Calculated properties

the aqueous cleavage of the Si-O bond of Si(C2H5)(CH3)2-OSiH3 (a cluster model of a silylated oxide or low-k film) by acid hydrolysis with H3O⁺, 3 further explicit waters, etchant at 1 mol/L, direct path with no adduct by r²SCAN-D4/SMD//B3LYP-D4 (remark: this method missed its lab check; probably too high, as the hydronium must stay beside the bond) → Gibbs free energy of the reactant complex relative to the separated reactants at 25 °C 31.6 kJ mol⁻¹, ΔG_TS vs. isolated reactants (Si–O formation + Si–O scission + 2 H transfers, T = 25 °C) 106.1 kJ mol⁻¹, relative free energy of the product complex (PC) at 25 °C, with the sum of the isolated reactants set to zero 48.1 kJ mol⁻¹
the aqueous cleavage of the Si-H bond of Si(SiH3)3-H (a cluster model of silicon) by HF2⁻, 1 further explicit water, etchant at 1 mol/L, associative path by ωB97M-V/SMD//B3LYP-D4 (remark: this method missed its lab check; with so few waters the separated reactants lie too high, so the etchant seems too reactive) → Gibbs free energy of the reactant complex relative to the separated reactants at 25 °C 32.1 kJ mol⁻¹, first transition-state free energy referenced to the reactants at infinite separation (silicon–fluorine bond formation, 25 °C) 68.2 kJ mol⁻¹, G(adduct intermediate) − G(separated reactants) at 25 °C 63.1 kJ mol⁻¹, relative free energy of the product complex (PC) at 25 °C, with the sum of the isolated reactants set to zero -37.6 kJ mol⁻¹
wet chemical oxidation of the Si-Si bond in silicon (cluster model Si(SiH3)(OH)2-SiH3) by aqueous HO2⁻, multistep oxidation in 1 M etchant with 4 extra explicit solvent waters by r²SCAN-D4/SMD//B3LYP-D4 (remark: this method missed its lab check) → Gibbs free energy of the reactant complex relative to the separated reactants at 25 °C -21.6 kJ mol⁻¹, first transition-state free energy referenced to the reactants at infinite separation (silicon–oxygen bond formation, 25 °C) 13.3 kJ mol⁻¹, G(adduct intermediate) − G(separated reactants) at 25 °C -8.9 kJ mol⁻¹, TS2 free energy relative to the sum of the isolated reactants (Si-O forms as Si-Si and O-O break with H transfer, T = 25 °C) -20.6 kJ mol⁻¹, relative free energy of the product complex (PC) at 25 °C, with the sum of the isolated reactants set to zero -553.5 kJ mol⁻¹
the aqueous oxidation of the Si-Si bond of SiF3-Si(SiH3)2GeH3 (a cluster model of SiGe) by H2O2, 3 further explicit waters, etchant at 1 mol/L, multistep oxidation by r²SCAN-D4/SMD//B3LYP-D4 (remark: this method missed its lab check) → Gibbs free energy of the reactant complex relative to the separated reactants at 25 °C 25.6 kJ mol⁻¹, G_rel of the Si–O bond-forming, H-transfer transition state TS1 (25 °C, zero at separated reactants) 20.6 kJ mol⁻¹, G(adduct intermediate) − G(separated reactants) at 25 °C 15.4 kJ mol⁻¹, TS2 free energy relative to the sum of the isolated reactants (Si-O forms as Si-Si and O-O break with H transfer, T = 25 °C) 8.2 kJ mol⁻¹, relative free energy of the product complex (PC) at 25 °C, with the sum of the isolated reactants set to zero -489.1 kJ mol⁻¹
germanium–germanium bond cleavage of GeH2(OH)–GeH3 by HF with H3O⁺ in water, modelling germanium, 1 M pre-complexed etchant, +3 explicit H2O, direct reaction, no adduct formed by ωB97M-V/SMD//B3LYP-D4 (remark: this method missed its lab check) → Gibbs free energy of the reactant complex relative to the separated reactants at 25 °C 16.5 kJ mol⁻¹, ΔG‡ relative to separated reactants (Ge-F forming, Ge-Ge breaking, 3 H transfers, 25 °C) 153.9 kJ mol⁻¹, relative free energy of the product complex (PC) at 25 °C, with the sum of the isolated reactants set to zero -4.5 kJ mol⁻¹
SiCN etching by aqueous OH⁻ plus N(CH3)4⁺ (cluster Si(CH3)3-NHSiH3, Si-N bond broken), reactants plus 3 explicit H2O, preformed etchant complex conc. 1 M, associative mechanism by ωB97M-V/SMD//B3LYP-D4 (remark: this method missed its lab check) → Gibbs free energy of the reactant complex relative to the separated reactants at 25 °C 26.1 kJ mol⁻¹, first transition-state free energy referenced to the reactants at infinite separation (silicon–oxygen bond formation, 25 °C) 77.2 kJ mol⁻¹, G(adduct intermediate) − G(separated reactants) at 25 °C 74.1 kJ mol⁻¹, Gibbs free energy of TS2 (Si–N bond cleavage with H transfer) relative to the separated reactants at 25 °C 88.7 kJ mol⁻¹, relative free energy of the product complex (PC) at 25 °C, with the sum of the isolated reactants set to zero -19.1 kJ mol⁻¹
breaking of the Si-O bond in a cluster model of SiO2, Si(OH)2F-OSi(OH)3, on reaction with HF in the aqueous phase, 6 extra explicit H2O, [etchant] = 1 M, associative pathway by PBE0-D3(BJ)/SMD//B3LYP-D4 (remark: this method missed its lab check) → Gibbs free energy of the reactant complex relative to the separated reactants at 25 °C -0.3 kJ mol⁻¹, first transition-state free energy referenced to the reactants at infinite separation (silicon–fluorine bond formation, 25 °C) 30.5 kJ mol⁻¹, ΔG for forming the first intermediate, an adduct, from the separate reactants at 25 °C 8.8 kJ mol⁻¹, ΔG‡(TS2, H transfer) measured from the separated reactants at 25 °C 31.2 kJ mol⁻¹, second-intermediate free energy referenced to the free reactants (adduct, 25 °C) 32.4 kJ mol⁻¹, ΔG(separated reactants → Si-O cleavage TS3) at 25 °C 35.0 kJ mol⁻¹
the aqueous cleavage of the Ge-O bond of Ge(OH)3-OGe(OH)3 (a cluster model of GeO2) by F⁻, no further explicit waters, etchant at 1 mol/L, associative path by r²SCAN-D4/SMD//B3LYP-D4 (remark: this method missed its lab check; with so few waters the separated reactants lie too high, so the etchant seems too reactive) → Gibbs free energy of the reactant complex relative to the separated reactants at 25 °C -72.6 kJ mol⁻¹, first transition-state free energy referenced to the reactants at infinite separation (germanium–fluorine bond formation, 25 °C) -67.6 kJ mol⁻¹, G(adduct intermediate) − G(separated reactants) at 25 °C -91.0 kJ mol⁻¹, relative free energy of the product complex (PC) at 25 °C, with the sum of the isolated reactants set to zero -44.8 kJ mol⁻¹